Calculated properties

- In2Al3As5 (I-4m2, no. 119): PBEsol bulk modulus 65 GPa
- Ca6HfS8 (Fm-3m, no. 225): PBEsol bulk modulus 55 GPa
- InGa4SbP4 (Cm, no. 8): PBEsol bulk modulus 72 GPa
- PdAgZnIn (F-43m, no. 216): HSE06 bulk modulus 111 GPa
- V2SiO5 (I41/amd, no. 141): PBEsol bulk modulus 199 GPa
- Sc4AuAg3 (P4/mmm): PBEsol bulk modulus 98 GPa
- MgHg2SSe2 (Cmc21, no. 36): PET-MAD-S 1.6 (machine-learned potential) bulk modulus 49 GPa
- Sc6ZnHg2Al3 (Cmmm, no. 65): PET-OMAD-S (machine-learned potential) bulk modulus 76 GPa
- YScN2 (Pmmn): PET-OMat-S+D3(BJ) (machine-learned potential) bulk modulus 177 GPa
- Mg2Sc3AlO8 (R-3m): MACE-MPA-0 (machine-learned potential) bulk modulus 156 GPa
- Al4Se5S (P1, no. 1): PET-OMAD-S+D3(BJ) (machine-learned potential) bulk modulus 40 GPa
- V2Ag (Fmmm, no. 69): PET-MAD-S 1.6 (machine-learned potential) bulk modulus 146 GPa
- Ti3Al3Si2C4 (P-3m1, no. 164): PET-OMat-S (machine-learned potential) bulk modulus 150 GPa
- Nb3Co (Pm-3n): PBEsol bulk modulus 208 GPa
- VPdGa2 (P4/mmm): PET-OMat-S (machine-learned potential) bulk modulus 137 GPa
- ZrGeO4 (Pmn21, no. 31): PBEsol bulk modulus 216 GPa; vs experiment: ZrGeO4 (I41/a): bulk modulus = 238 GPa